At the rev-vdW-DF2//r2SCAN+rVV10 level, the reaction Mo(cht)(CO)3 → Mo(cht)(CO)2* + CO (Mo(cht)(CO)3 = tricarbonyl(cycloheptatriene)molybdenum) at a full inhibitor layer of bis(dimethylamino)dimethylsilane (bound by SiMe2(NMe2)2 + H* → SiC4H12N* + C2H7N; 2.1 per nm²), less one molecule per cell, on amorphous SiO2 with 4.1 OH per 100 Å² of surface (1.45 nm² surface unit cell) (remark: not checked against measurements; one patch of a glass that a learned potential made; the reference layer relaxed to a lower form; the separated products may be too high; the slab has a lower form) shows a ΔE_r for non-interacting reactants going to non-interacting products of 1.55 eV.
At the r2SCAN+rVV10 level, the reaction [CHO2]* + MoO2Cl2 → Cl* + [CHO2]MoO2Cl at a full inhibitor layer of HCOOH (bound by HCOOH + NH2* → CHO2* + NH3; 4.3 per nm²) on amorphous Si3N4 with 4.3×10¹⁴ cm⁻² NH2 and 4.3×10¹⁴ cm⁻² NH (1.16 nm² surface unit cell) (remark: not checked against measurements; its edge-sharing tetrahedra may be unusually reactive; one patch of a glass that a learned potential made; the slab has a lower form) shows a ΔE_r for non-interacting reactants going to non-interacting products of 0.43 eV.
According to rev-vdW-DF2, BH2Br* → BH2* + Br* on W(110) (remark: not checked against measurements) has a ΔE of reaction with adsorbates at infinite separation of -0.94 eV.
At the r2SCAN+rVV10 level, the reaction MoO2(acac)2 → MoO(acac)2* + O* (MoO2(acac)2 = bis(acetylacetonato)dioxomolybdenum) at a full inhibitor layer of butanethiol (bound by BuSH → C4H9S* + ½ H2; 5.9 per nm²), less one molecule per cell, on clean Mo(110) surface (1.54 nm² surface unit cell) (remark: not checked against measurements; the inhibitors move aside, over an unknown barrier) shows a reaction energy with the products still adsorbed, referenced to the separated reactants of -1.33 eV.